Simulation summary

Au3CuIn, (100) film, about 8 Å thick (on the ordered crystal's own axes) by hybrid DFT (HSE06) => calculated Eg 0.0 eV
CrLaF₆ [Fm3̄m] by PBEsol+U => calculated max. energy gap near EF 3.822 eV, calculated ε(lowest unoccupied) − ε(highest occupied) 3.822 eV
Al5N3O3 [Pmm2], S substituting for O (2-fold site), 1 in 12 by DD-r²SCANH => calculated max. energy gap near EF 5.284 eV, calculated ε(lowest unoccupied) − ε(highest occupied) 5.284 eV
Ag₂YLa (110) [Fm3̄m], 13.0 Å slab by DFT-LDA => electronic DOS in a window of about ±0.2 eV centered on the Fermi energy 1.075 states/eV per atom
In₅NAsPSb₂ [Pm] by DFT (PBEsol) => formation enthalpy 0.1 eV per atom
ZnPdLa₂ [P2₁/m] by BLYP => electronic DOS in a window of about ±0.2 eV centered on the Fermi energy 0.967 states/eV per atom
Zr₃N₂ (112̄0) [R3m], 4.8 Å slab by r²SCAN+SOC => E_vac − EF 3.2 eV
ZnTi₂N MAX phase, Ir incorporated on the Zn sublattice (Ir_Zn), substitution level 1/8 by SOGGA => electronic DOS in a window of about ±0.4 eV centered on the Fermi energy 0.600 states/eV per atom
ordered MoS₀.₅SeTe₀.₅ [Cm], 2D sheet, N = 3 layers by DFT-LDA (remark: doubtful) => conduction band minimum below the vacuum level 3.8 eV
ordered Mg₀.₇₅Zn₀.₂₅Se₀.₂₅S₀.₅Te₀.₂₅ [Pmm2] by DFT (PBEsol) => calculated Eg 1.3 eV
SnAg₄Sb (110) [P4/mmm], 5.2 Å slab by DFT (r2SCAN) => E_vac − EF 4.5 eV
Li2ScInTe4 [Fdd2] by MS0 (remark: doubtful: it includes the strain energy of another functional's geometry) => formation enthalpy -0.9 eV per atom